Relaxed structures from a DFT study of an O vacancy near the interface of SiO2 on the polar faces of GaN

They can include metastable forms and reference structures, such as a clean host or a free molecule. Learned potentials proposed many of the starting structures, and made any amorphous part.

A reaction's end (Ga79H7N75O72Si33, net moment 1 μB), relaxed in r2SCAN:
266
Lattice="11.4786 0 0 -0.4415 11.4701 0 0.483 -0.349 25.1699" pbc="T T T"
N 2.305 8.872 0.431
N 8.469 7.226 0.511
N 4.604 11.141 0.593
N 9.391 4.206 0.696
N 6.26 4.908 0.736
N 3.231 5.759 0.712
N 0.124 6.503 0.718
N 5.422 8.041 0.678
N 1.9 0.49 0.841
N 1.02 3.495 0.846
N 10.719 9.591 0.823
N 7.733 10.382 0.836
N 10.325 1.212 0.901
N 7.209 1.951 0.887
N 4.123 2.75 0.958
Ga 4.082 9.375 1.212
Ga 3.731 0.911 1.349
Ga 8.025 5.456 1.27
Ga 1.888 7.085 1.265
Ga 10.264 7.762 1.258
Ga 7.21 8.576 1.325
Ga 1.037 10.12 1.322
Ga 6.77 0.14 1.381
Ga 8.988 2.455 1.436
Ga 2.774 4.022 1.436
Ga 11.131 4.763 1.367
Ga 5.009 6.23 1.365
Ga 0.574 1.731 1.5
Ga 5.893 3.213 1.52
Ga 9.464 10.914 1.495
N 1.911 7.075 3.24
N 10.265 7.805 3.243
N 4.106 9.345 3.206
N 6.77 0.148 3.337
N 3.693 0.919 3.323
N 11.16 4.751 3.322
N 8.075 5.522 3.254
N 5.003 6.284 3.302
N 7.207 8.565 3.273
N 1.035 10.101 3.277
N 0.597 1.706 3.418
N 8.968 2.464 3.385
N 5.887 3.219 3.431
N 2.781 4.006 3.366
N 9.433 10.874 3.415
Ga 3.232 5.804 3.942
Ga 0.135 6.553 3.904
Ga 8.521 7.288 3.939
Ga 5.43 8.078 3.916
Ga 2.364 8.844 3.924
Ga 1.928 0.406 3.966
Ga 10.304 1.197 4.027
Ga 7.209 1.927 4.01
Ga 4.103 2.708 3.995
Ga 1.014 3.502 3.999
Ga 9.388 4.265 3.967
Ga 6.331 5.026 3.979
Ga 10.756 9.569 3.95
Ga 7.652 10.342 3.974
Ga 4.561 11.106 3.952
N 1.916 0.411 5.918
N 7.202 1.941 5.944
N 4.105 2.722 5.942
N 1.017 3.492 5.931
N 9.39 4.267 5.917
N 6.326 5.032 5.924
N 3.251 5.801 5.884
N 0.149 6.555 5.873
N 8.526 7.302 5.9
N 5.449 8.078 5.879
N 2.372 8.856 5.877
N 10.768 9.586 5.901
N 7.66 10.349 5.926
N 4.571 11.116 5.907
N 10.309 1.189 5.972
Ga 3.683 0.918 6.544
Ga 2.781 4.03 6.534
Ga 11.165 4.768 6.525
Ga 1.929 7.073 6.51
Ga 10.291 7.82 6.539
Ga 6.777 0.153 6.57
Ga 0.614 1.699 6.568
Ga 8.965 2.473 6.551
Ga 5.887 3.244 6.551
Ga 8.075 5.535 6.596
Ga 5.007 6.307 6.57
Ga 7.205 8.573 6.574
Ga 4.135 9.337 6.564
Ga 1.043 10.102 6.57
Ga 9.436 10.847 6.556
N 1.954 7.085 8.438
N 6.794 0.161 8.517
N 3.685 0.927 8.489
N 0.631 1.703 8.537
N 8.959 2.466 8.484
N 5.884 3.255 8.497
N 2.763 4.053 8.469
N 11.158 4.759 8.466
N 5.018 6.309 8.527
N 10.287 7.829 8.493
N 7.219 8.58 8.533
N 4.155 9.337 8.511
N 1.052 10.112 8.54
N 9.465 10.841 8.509
N 8.064 5.528 8.562
Ga 4.084 2.758 9.033
Ga 0.188 6.561 9.009
Ga 10.294 1.188 9.058
Ga 7.192 1.963 9.137
Ga 1.02 3.526 9.124
Ga 9.4 4.236 9.143
Ga 4.575 11.126 9.141
Ga 1.955 0.411 9.177
Ga 6.285 5.02 9.232
Ga 3.248 5.817 9.169
Ga 8.532 7.312 9.194
Ga 5.467 8.074 9.24
Ga 2.395 8.836 9.177
Ga 10.785 9.574 9.207
Ga 7.695 10.361 9.169
N 4.018 2.804 10.915
N 0.246 6.552 10.884
N 10.304 1.192 10.971
N 7.167 1.977 11.089
N 0.966 3.523 11.134
N 9.39 4.203 11.085
N 3.254 5.822 11.097
N 2.428 8.854 11.097
N 7.76 10.389 11.11
N 4.568 11.167 11.07
N 8.543 7.289 11.182
N 5.507 8.08 11.203
N 10.839 9.512 11.236
N 1.972 0.443 11.257
N 6.236 4.989 11.251
Ga 0.558 1.696 11.476
Ga 11.132 4.873 11.607
Ga 10.374 7.644 11.638
Ga 6.802 0.169 11.688
Ga 3.805 1.065 11.666
Ga 8.956 2.414 11.726
Ga 5.753 3.147 11.683
Ga 9.545 10.886 11.742
Ga 2.773 4.057 11.763
Ga 8.045 5.465 11.755
Ga 1.93 7.074 11.768
Ga 4.168 9.387 11.84
Ga 4.944 6.336 11.943
Ga 7.267 8.635 11.86
Ga 1.149 10.068 11.888
O 10.678 5.965 13.109
O 4.841 2.035 13.162
H 2.737 3.977 13.287
H 1.7 7.052 13.287
O 6.632 -0.109 13.448
O 10.697 -0.05 13.368
H 4.198 9.49 13.386
O 8.912 1.909 13.468
O 8.175 5.289 13.547
O 7.414 8.979 13.661
O 1.627 9.988 13.697
O 4.735 6.427 13.794
Si 9.599 5.516 14.248
Si 9.702 0.799 14.341
Si 6.978 10.348 14.402
Si 4.85 2.354 14.759
O 6.027 3.469 14.942
O 10.04 4.169 15.008
Si 2.33 9.444 14.999
O 8.255 11.166 15.02
O 3.09 8.056 15.134
Si 3.912 6.631 15.157
O 3.429 2.894 15.287
O 2.773 5.467 15.332
O 9.598 6.759 15.295
O 10.557 1.593 15.48
O 5.092 0.989 15.616
O 5.885 10.061 15.626
O 0.912 3.484 15.682
Si 10.832 3.122 15.941
Si 2.425 3.997 15.917
Si 4.595 10.913 16.023
O 7.361 5.704 16.058
Si 6.749 4.185 16.211
O 1.467 9.711 16.312
Si 8.491 6.84 16.454
O 4.79 6.695 16.557
O 8.124 8.415 16.682
O 7.853 3.15 16.761
O 10.413 9.84 16.848
O 5.588 4.341 17.338
O 10.316 3.252 17.496
O 2.601 4.049 17.501
Si 0.404 9.624 17.526
Si 8.935 9.578 17.489
O 4.116 10.698 17.53
O 7.96 10.853 17.71
Si 5.251 5.84 17.882
O 9.097 6.38 17.885
Si 8.797 3.095 18.087
O 0.519 8.181 18.274
O 0.794 10.823 18.553
O 6.583 6.331 18.712
O 8.551 1.71 18.869
Si 2.691 4.816 18.902
O 4.028 5.742 18.929
Si 7.919 0.233 19.015
O 9.347 9.156 19.009
Si 4.779 -0.207 19.057
O 6.319 0.257 19.126
O 8.337 4.269 19.119
O 1.409 5.78 19.125
Si 8.122 5.879 19.084
O 3.881 1.125 19.254
Si 0.962 7.274 19.556
O 2.785 3.614 19.959
O 3.946 10.033 20.042
Si 1.096 -0.172 20.109
O 2.255 7.977 20.224
Si 3.058 2.069 20.308
O 1.594 1.343 20.381
Si 9.358 10.054 20.369
O 8.029 10.97 20.357
O 8.588 6.547 20.47
O 10.585 11.099 20.507
O 11.207 7.112 20.612
Si 2.798 9.317 20.952
O 1.556 10.35 21.048
Si 9.755 7.317 21.293
O 9.443 8.897 21.473
O 3.972 2.186 21.631
O 5.348 0.042 22.325
O 3.219 8.899 22.462
Si 4.842 1.488 22.789
O 9.671 6.738 22.826
O 5.734 8.971 23.386
O 6.065 2.25 23.539
O 4.921 4.47 23.504
O 11.078 4.593 23.532
O 2.335 5.071 23.55
O 1.097 7.67 23.521
O 9.788 2.237 23.611
O 8.375 4.42 23.623
O 6.987 6.574 23.648
O 1.129 1.203 23.718
O 7.802 -0.241 23.783
O 4.295 6.918 23.794
O 8.335 8.644 23.829
Si 2.279 8.71 23.792
Ga 5.613 10.711 23.772
O 9.925 10.663 23.808
O 3.704 1.069 23.934
Ga 0.764 5.911 23.932
Si 8.541 7.058 23.944
O 1.666 10.224 23.862
Si 9.803 3.777 24.042
Ga 6.614 4.017 23.959
Ga 10.866 0.904 24.1
Si 3.786 5.396 24.087
Si 5.75 7.575 24.079
Si 8.46 10.181 24.236
Si 2.324 0.303 24.254
H 7.668 1.571 25.031
H 1.51 3.094 24.992
H 11.145 9.359 24.976
H 4.679 2.426 25.113

A reaction's end (Ga79H7N75O72Si33, net moment 1 μB), relaxed in r2SCAN:
266
Lattice="11.4786 0 0 -0.4415 11.4701 0 0.483 -0.349 25.1699" pbc="T T T"
N 2.302 8.862 0.432
N 8.459 7.215 0.509
N 4.593 11.127 0.602
N 9.379 4.196 0.699
N 6.249 4.894 0.743
N 3.222 5.747 0.715
N 0.116 6.494 0.714
N 5.411 8.024 0.685
N 1.887 0.475 0.844
N 1.008 3.482 0.847
N 10.708 9.576 0.823
N 7.72 10.367 0.841
N 10.312 1.201 0.905
N 7.195 1.938 0.896
N 4.109 2.736 0.965
Ga 4.072 9.36 1.215
Ga 3.717 0.896 1.348
Ga 8.013 5.446 1.268
Ga 1.879 7.076 1.262
Ga 10.252 7.748 1.253
Ga 7.198 8.561 1.324
Ga 1.028 10.103 1.315
Ga 6.757 0.126 1.384
Ga 8.975 2.444 1.436
Ga 2.761 4.009 1.435
Ga 11.121 4.753 1.36
Ga 4.997 6.215 1.37
Ga 0.562 1.717 1.499
Ga 5.878 3.199 1.524
Ga 9.453 10.901 1.492
N 1.895 7.056 3.246
N 10.248 7.785 3.242
N 4.089 9.327 3.217
N 6.75 0.13 3.344
N 3.676 0.901 3.329
N 11.143 4.733 3.318
N 8.056 5.506 3.257
N 4.984 6.266 3.311
N 7.188 8.546 3.277
N 1.019 10.081 3.277
N 0.58 1.688 3.419
N 8.949 2.447 3.388
N 5.866 3.201 3.437
N 2.764 3.988 3.367
N 9.415 10.855 3.416
Ga 3.214 5.78 3.946
Ga 0.117 6.532 3.902
Ga 8.504 7.271 3.937
Ga 5.411 8.059 3.92
Ga 2.346 8.825 3.926
Ga 10.739 9.55 3.944
Ga 1.91 0.387 3.963
Ga 10.285 1.179 4.024
Ga 7.188 1.909 4.01
Ga 4.081 2.689 4.001
Ga 0.997 3.485 3.995
Ga 9.372 4.25 3.963
Ga 6.313 5.007 3.982
Ga 7.633 10.324 3.971
Ga 4.542 11.089 3.957
N 1.894 0.387 5.917
N 7.171 1.919 5.947
N 0.996 3.468 5.927
N 9.368 4.249 5.915
N 6.302 5.007 5.93
N 3.228 5.767 5.893
N 0.124 6.527 5.875
N 8.502 7.282 5.901
N 5.425 8.054 5.893
N 2.349 8.832 5.889
N 10.745 9.561 5.898
N 7.633 10.327 5.928
N 4.545 11.095 5.921
N 10.283 1.167 5.97
N 4.076 2.698 5.952
Ga 8.936 2.456 6.54
Ga 11.145 4.736 6.53
Ga 1.905 7.041 6.5
Ga 10.268 7.795 6.536
Ga 9.412 10.822 6.547
Ga 6.753 0.132 6.571
Ga 3.651 0.897 6.555
Ga 0.592 1.677 6.563
Ga 5.856 3.22 6.558
Ga 2.749 3.998 6.556
Ga 8.052 5.514 6.593
Ga 4.982 6.277 6.574
Ga 7.185 8.551 6.573
Ga 4.112 9.315 6.567
Ga 1.013 10.085 6.569
N 1.928 7.042 8.428
N 6.763 0.136 8.529
N 3.645 0.901 8.507
N 0.604 1.67 8.518
N 8.919 2.452 8.468
N 5.844 3.228 8.508
N 2.719 4.009 8.499
N 11.139 4.714 8.474
N 4.989 6.274 8.541
N 10.261 7.798 8.491
N 7.195 8.556 8.541
N 4.129 9.315 8.539
N 1.015 10.092 8.545
N 9.434 10.808 8.499
N 8.032 5.509 8.558
Ga 10.267 1.172 9.016
Ga 0.158 6.52 8.996
Ga 7.162 1.945 9.138
Ga 4.05 2.727 9.069
Ga 9.371 4.219 9.13
Ga 2.338 8.796 9.127
Ga 4.544 11.127 9.13
Ga 1.906 0.398 9.218
Ga 0.976 3.459 9.184
Ga 6.264 4.984 9.244
Ga 3.214 5.771 9.178
Ga 8.511 7.283 9.203
Ga 5.456 8.031 9.215
Ga 10.75 9.542 9.207
Ga 7.673 10.339 9.174
N 10.232 1.181 10.894
N 0.221 6.518 10.863
N 3.988 2.759 10.956
N 7.124 1.95 11.089
N 9.355 4.203 11.069
N 3.226 5.763 11.107
N 2.371 8.797 11.064
N 7.741 10.365 11.124
N 4.532 11.148 11.114
N 0.901 3.428 11.209
N 8.511 7.268 11.182
N 5.479 8.057 11.239
N 1.926 0.411 11.263
N 6.217 4.954 11.259
N 10.799 9.485 11.259
Ga 4.112 9.343 11.515
Ga 11.105 4.837 11.603
Ga 6.796 0.154 11.714
Ga 3.742 1.042 11.734
Ga 0.434 1.572 11.703
Ga 8.922 2.413 11.667
Ga 5.721 3.116 11.736
Ga 10.351 7.592 11.679
Ga 9.541 10.905 11.682
Ga 2.717 3.995 11.799
Ga 8.019 5.447 11.775
Ga 1.894 7.005 11.754
Ga 7.271 8.615 11.895
Ga 1.112 10.045 11.902
Ga 4.917 6.269 11.962
O 10.648 6.032 13.06
O 10.983 0.332 13.185
O 4.9 2.041 13.217
H 2.727 3.939 13.324
H 1.643 7.051 13.276
O 8.949 1.99 13.431
O 6.188 11.267 13.452
O 8.196 5.304 13.564
O 1.753 9.93 13.608
O 7.428 8.923 13.69
O 4.811 6.378 13.788
Si 9.618 5.576 14.248
Si 9.841 0.93 14.251
Si 7.094 10.342 14.411
O 8.52 11.115 14.727
Si 4.988 2.426 14.821
Si 1.74 8.843 14.825
O 6.08 3.646 14.875
O 3.194 8.093 14.948
O 10.152 4.246 14.971
H 3.747 10.677 15.039
Si 3.953 6.664 15.128
O 3.533 2.911 15.337
O 2.827 5.483 15.317
O 9.641 6.828 15.276
O 10.593 1.677 15.471
O 0.998 3.496 15.68
O 6.16 10.241 15.742
O 5.473 1.214 15.762
Si 10.909 3.202 15.939
Si 2.509 4.017 15.93
O 7.396 5.833 16.04
Si 4.782 11.079 15.987
Si 6.803 4.307 16.172
O 1.52 9.6 16.261
Si 8.541 6.942 16.443
O 4.816 6.764 16.535
O 7.929 3.284 16.708
O 8.199 8.518 16.659
O 10.495 9.891 16.872
O 5.652 4.429 17.314
O 10.375 3.348 17.479
O 2.643 4.111 17.515
Si 0.5 9.611 17.504
Si 9.017 9.65 17.5
O 4.261 10.811 17.496
O 8.107 10.974 17.695
Si 5.296 5.924 17.86
O 9.143 6.472 17.87
Si 8.844 3.199 18.054
O 0.534 8.184 18.299
O 0.942 10.809 18.519
O 6.626 6.427 18.689
O 8.6 1.819 18.84
Si 2.761 4.871 18.917
O 4.084 5.817 18.918
Si 4.89 -0.167 19.026
Si 8.02 0.322 19.008
O 9.367 9.184 19.019
O 8.38 4.363 19.093
Si 8.161 5.972 19.064
O 6.43 0.297 19.168
O 1.474 5.814 19.185
O 3.994 1.166 19.276
Si 1.007 7.311 19.587
O 2.907 3.666 19.964
O 4.041 10.058 20.011
Si 1.21 -0.133 20.051
O 2.286 8.052 20.235
O 1.65 1.408 20.283
Si 3.131 2.106 20.287
Si 9.441 10.102 20.362
O 8.159 11.078 20.352
O 8.621 6.625 20.46
O 10.707 11.099 20.458
O 11.252 7.139 20.647
Si 2.884 9.384 20.939
O 1.69 10.469 21.051
Si 9.791 7.367 21.3
O 9.505 8.954 21.484
O 3.967 2.197 21.665
O 5.351 0.039 22.331
O 3.254 8.938 22.465
Si 4.838 1.48 22.802
O 9.678 6.757 22.825
O 5.74 8.963 23.403
O 4.923 4.471 23.505
O 11.069 4.59 23.539
O 1.128 7.653 23.501
O 6.056 2.24 23.569
O 9.779 2.232 23.615
O 8.369 4.421 23.628
O 2.331 5.048 23.556
O 6.981 6.566 23.65
O 1.122 1.196 23.725
O 7.792 -0.243 23.798
O 4.283 6.913 23.796
O 8.328 8.639 23.826
Si 2.294 8.708 23.773
Ga 5.605 10.702 23.777
O 9.917 10.657 23.821
O 3.702 1.042 23.946
Ga 0.765 5.904 23.922
Si 8.537 7.053 23.937
O 1.645 10.207 23.868
Si 9.795 3.771 24.043
Ga 6.609 4.008 23.963
Ga 10.858 0.898 24.1
Si 3.78 5.386 24.087
Si 5.742 7.562 24.083
Si 8.45 10.174 24.239
Si 2.314 0.286 24.253
H 7.649 1.557 25.039
H 1.501 3.079 24.993
H 11.136 9.347 24.976
H 4.67 2.411 25.119

A reaction's end (Ga79H7N75O72Si33, net moment 1 μB), relaxed in r2SCAN:
266
Lattice="11.4786 0 0 -0.4415 11.4701 0 0.483 -0.349 25.1699" pbc="T T T"
N 2.302 8.886 0.429
N 8.47 7.24 0.503
N 4.604 11.152 0.594
N 9.387 4.22 0.7
N 6.257 4.922 0.738
N 3.229 5.773 0.715
N 0.121 6.515 0.72
N 5.422 8.052 0.679
N 1.895 0.498 0.846
N 1.018 3.509 0.848
N 10.717 9.603 0.825
N 7.732 10.39 0.831
N 10.322 1.225 0.904
N 7.206 1.963 0.889
N 4.12 2.765 0.963
Ga 4.08 9.386 1.206
Ga 3.73 0.923 1.339
Ga 8.022 5.473 1.265
Ga 1.885 7.1 1.26
Ga 10.261 7.774 1.253
Ga 7.209 8.586 1.319
Ga 1.036 10.128 1.321
Ga 6.769 0.149 1.376
Ga 8.985 2.469 1.435
Ga 2.771 4.037 1.437
Ga 11.127 4.776 1.366
Ga 5.007 6.244 1.367
Ga 0.571 1.744 1.496
Ga 5.892 3.227 1.519
Ga 9.461 10.927 1.491
N 1.907 7.088 3.241
N 10.261 7.818 3.243
N 4.105 9.356 3.209
N 6.768 0.16 3.337
N 3.695 0.932 3.321
N 11.155 4.765 3.324
N 8.072 5.538 3.257
N 5 6.298 3.309
N 7.204 8.576 3.273
N 1.034 10.111 3.28
N 0.595 1.723 3.417
N 8.964 2.479 3.387
N 5.886 3.233 3.433
N 2.778 4.022 3.37
N 9.428 10.887 3.415
Ga 3.228 5.819 3.944
Ga 0.131 6.567 3.901
Ga 8.518 7.302 3.94
Ga 5.43 8.091 3.919
Ga 2.364 8.853 3.921
Ga 10.752 9.582 3.945
Ga 4.56 11.118 3.949
Ga 1.927 0.423 3.953
Ga 10.3 1.212 4.019
Ga 7.205 1.938 4.007
Ga 4.101 2.722 3.99
Ga 1.01 3.519 3.999
Ga 9.384 4.281 3.969
Ga 6.329 5.04 3.981
Ga 7.648 10.352 3.971
N 1.917 0.432 5.905
N 7.197 1.951 5.944
N 4.105 2.739 5.938
N 1.012 3.51 5.935
N 9.385 4.283 5.923
N 6.324 5.046 5.931
N 3.245 5.818 5.891
N 0.141 6.57 5.872
N 8.524 7.317 5.905
N 5.452 8.091 5.893
N 2.373 8.861 5.881
N 10.763 9.601 5.9
N 7.654 10.356 5.929
N 4.569 11.127 5.913
N 10.304 1.205 5.965
Ga 3.681 0.937 6.532
Ga 8.96 2.486 6.547
Ga 2.781 4.044 6.531
Ga 11.159 4.789 6.532
Ga 1.913 7.079 6.517
Ga 10.287 7.833 6.541
Ga 1.046 10.123 6.54
Ga 9.429 10.866 6.545
Ga 6.778 0.164 6.57
Ga 0.609 1.713 6.557
Ga 5.887 3.256 6.552
Ga 8.072 5.554 6.605
Ga 5.002 6.319 6.574
Ga 7.21 8.582 6.591
Ga 4.135 9.347 6.565
N 6.796 0.167 8.526
N 3.686 0.951 8.478
N 0.627 1.714 8.527
N 8.948 2.474 8.48
N 5.886 3.264 8.501
N 2.767 4.067 8.466
N 11.15 4.785 8.478
N 5.009 6.32 8.54
N 1.923 7.085 8.452
N 10.281 7.854 8.497
N 4.154 9.347 8.532
N 1.066 10.139 8.503
N 9.451 10.865 8.497
N 8.061 5.552 8.572
N 7.228 8.583 8.565
Ga 4.086 2.776 9.043
Ga 10.29 1.207 9.053
Ga 7.188 1.97 9.149
Ga 1.02 3.541 9.101
Ga 9.387 4.244 9.132
Ga 0.152 6.59 9.069
Ga 2.365 8.84 9.138
Ga 10.792 9.603 9.146
Ga 4.572 11.16 9.113
Ga 1.96 0.432 9.168
Ga 6.284 5.027 9.235
Ga 3.233 5.829 9.177
Ga 5.479 8.073 9.234
Ga 7.7 10.369 9.191
Ga 8.556 7.321 9.257
N 4.023 2.82 10.923
N 0.177 6.58 10.945
N 10.299 1.241 10.97
N 7.149 1.964 11.109
N 0.977 3.528 11.099
N 9.366 4.198 11.067
N 3.229 5.838 11.104
N 2.398 8.847 11.075
N 10.97 9.842 11.091
N 7.773 10.387 11.14
N 4.553 11.191 11.067
N 2 0.494 11.237
N 6.216 4.991 11.246
N 8.547 7.269 11.233
N 5.495 8.097 11.26
Ga 0.567 1.714 11.45
Ga 11.124 4.826 11.569
Ga 4.14 9.404 11.556
Ga 6.805 0.16 11.732
Ga 3.805 1.1 11.723
Ga 8.938 2.43 11.738
Ga 5.747 3.153 11.711
Ga 2.766 4.066 11.764
Ga 8.018 5.449 11.759
Ga 1.885 7.068 11.791
Ga 9.537 10.953 11.75
Ga 7.3 8.627 11.924
Ga 1.241 10.146 11.946
Ga 4.921 6.313 11.971
Ga 10.333 7.449 12.042
H 10.532 8.615 13.048
O 4.854 2.017 13.17
O 10.681 5.767 13.155
H 2.703 3.963 13.283
H 1.676 7.095 13.307
O 10.689 -0.061 13.387
O 5.998 11.105 13.406
O 8.865 1.855 13.456
O 8.159 5.177 13.538
O 2.176 10.135 13.556
O 7.382 8.889 13.728
O 4.763 6.318 13.8
Si 9.56 5.384 14.284
Si 9.663 0.765 14.354
Si 6.891 10.257 14.459
Si 4.85 2.3 14.797
O 6.037 3.413 14.96
O 3.21 8.081 14.977
Si 2.645 9.612 15.045
O 8.168 11.15 14.961
O 9.979 4.059 15.065
Si 3.911 6.626 15.143
O 3.423 2.898 15.258
O 2.745 5.474 15.323
O 9.581 6.674 15.269
O 10.524 1.532 15.504
O 5.084 0.943 15.622
O 0.9 3.449 15.683
O 5.854 10.039 15.698
Si 2.416 3.991 15.903
Si 10.834 3.052 15.984
O 7.352 5.661 16.049
Si 4.445 10.822 15.979
O 1.413 9.62 16.113
Si 6.745 4.14 16.229
Si 8.485 6.797 16.441
O 4.781 6.665 16.552
O 8.143 8.377 16.653
O 7.861 3.126 16.797
O 10.424 9.803 16.827
O 5.584 4.313 17.349
Si 0.46 9.582 17.409
O 10.335 3.195 17.537
O 2.606 4.036 17.485
Si 8.957 9.532 17.475
O 4.101 10.701 17.559
O 8.016 10.831 17.7
Si 5.253 5.819 17.877
O 9.1 6.335 17.867
Si 8.806 3.064 18.12
O 0.567 8.164 18.222
O 0.877 10.784 18.441
O 6.593 6.305 18.704
O 8.569 1.679 18.897
Si 2.697 4.8 18.889
O 4.034 5.725 18.93
Si 7.948 0.193 19.01
O 9.339 9.073 18.99
Si 4.813 -0.224 19.053
O 6.358 0.22 19.139
O 8.356 4.247 19.146
O 1.417 5.764 19.104
Si 8.132 5.856 19.081
O 3.949 1.129 19.29
Si 0.985 7.268 19.518
O 2.79 3.601 19.947
Si 1.135 -0.208 19.993
O 3.985 10.024 20.065
O 2.279 7.955 20.205
O 1.607 1.313 20.296
Si 3.066 2.055 20.294
Si 9.391 10.013 20.321
O 8.063 10.923 20.347
O 10.618 11.061 20.368
O 8.606 6.541 20.46
O 11.229 7.102 20.58
Si 2.812 9.305 20.925
O 1.561 10.329 20.983
Si 9.783 7.309 21.272
O 9.5 8.893 21.462
O 3.917 2.189 21.663
O 5.344 0.061 22.325
O 3.205 8.901 22.453
Si 4.827 1.501 22.793
O 9.68 6.74 22.815
O 5.735 8.986 23.392
O 6.052 2.266 23.543
O 4.921 4.489 23.503
O 11.08 4.596 23.541
O 1.08 7.686 23.53
O 9.779 2.247 23.621
O 8.372 4.433 23.628
O 2.332 5.089 23.555
O 6.99 6.59 23.645
O 1.131 1.226 23.73
O 7.803 -0.225 23.788
O 4.296 6.934 23.798
Si 2.267 8.725 23.78
O 8.345 8.658 23.813
Ga 5.614 10.728 23.763
O 9.93 10.677 23.811
Ga 0.758 5.924 23.928
Si 8.549 7.071 23.927
O 1.655 10.239 23.855
O 3.71 1.067 23.958
Si 9.799 3.788 24.045
Ga 6.61 4.029 23.955
Ga 10.867 0.918 24.098
Si 3.785 5.413 24.087
Si 5.752 7.587 24.077
Si 8.462 10.193 24.228
Si 2.321 0.313 24.257
H 7.667 1.583 25.033
H 1.507 3.11 24.994
H 11.145 9.371 24.977
H 4.678 2.442 25.117
